Holes in BaAg2SiSeS3 [P1] was studied in HSE06 + SOC, where its thermoelectric power (TEP) at 600 K with doping of 1e+18 per cubic centimetre equals 478 uV/K, its thermoelectric power (TEP) at 600 K with doping of 1e+19 per cubic centimetre equals 284 uV/K and its thermoelectric power (TEP) at 600 K with doping of 1e+20 per cubic centimetre equals 114 uV/K.
P-type carriers in NdTeCl [P4/nmm] was studied in HSE06, where its thermoelectric power (TEP) at 600 K with doping of 1e+18 per cubic centimetre equals 588 uV/K, its thermoelectric power (TEP) at 600 K with doping of 1e+19 per cubic centimetre equals 390 uV/K, its thermoelectric power (TEP) at 600 K with doping of 1e+20 per cubic centimetre equals 198 uV/K and its thermoelectric power (TEP) at 600 K with doping of 1e+21 per cubic centimetre equals 52 uV/K.